With r2SCAN, we obtain for Ni on Ga's site at the P core of the perfect 60° dislocation in GaP (space group F4̄3m, cubic) (Burgers vector 1/2⟨110⟩, line along ⟨110⟩, glide plane (111), core structure: glide set, with a 5/7 ring and a single period, one defect per 15.4 Å of line) a shortest bond length of Ni at the dislocation core in the +1 charge state of 2.16 Å, a net atomic charge of Ni at the dislocation core from Löwdin population analysis, charge state +1 of 0.60 e, a core-centre distance of the minimum-energy site, charge +1 of 2.9 Å and a Voronoi excess volume, before segregation, of its most favourable core site at charge +1 of -6.5 %.
Calculations on interstitial Ni atom at an edge-type threading dislocation (a-type) in GaN (space group P6₃mc, hexagonal) (Burgers vector 1/3⟨11-20⟩, line along [0001], glide plane (1-100), core structure: 8 ring, one defect per 10.4 Å of line) with r2SCAN (remark: an electronic state is unsure) yield a distance between nickel and its closest atom in the bulk, charge +1 of 1.84 Å, a net charge on the nickel atom from Löwdin population analysis, for the bulk defect with total charge +1 of 0.88 e and a Hirshfeld magnetic moment of Ni in the bulk in charge state +1 of 0.73 Bohr magnetons.